DFT results

We ran harmonic transition-state theory on r2SCAN+rVV10//rev-vdW-DF2 on the reaction AlBrI3* → AlI3* + Br* on Al-terminated γ-TiAl(110) (remark: the same calculation in rev-vdW-DF2 missed its lab check on barriers; the slab's lower magnetic state isn't used; a reactant or product has no intact minimum) and found that its base-10 logarithm of the forward reaction rate constant in s⁻¹ at 200 °C is 5.0, its base-10 logarithm of the forward reaction rate constant in s⁻¹ at 300 °C is 6.3 and its base-10 logarithm of the forward reaction rate constant in s⁻¹ at 400 °C is 7.2.